Calculated properties

* Sc4RhNi2Zn (space group R-3m), Ag(Rh), 1 in every 4 substituted: r2SCAN+rVV10 substitution energy 1.86 eV
* Cd3HgBeSTe4 (space group Pm): r2SCAN average bond length from Cd to its 4 closest atoms 2.745 Å, average bond length from Hg to its 4 closest atoms 2.766 Å